Within HSE06 on r2SCAN geometries, substitutional Se solute on the S site at the (0001) deformation fault (I2) in cadmium sulfide (CdS) (space group P6₃mc, No. 186) (defect charge of 0) (remark: not checked against measurements) is found to have a ΔE_seg (site adjacent to the fault plane, nearest position, negative = segregation favored) of -0.010 eV.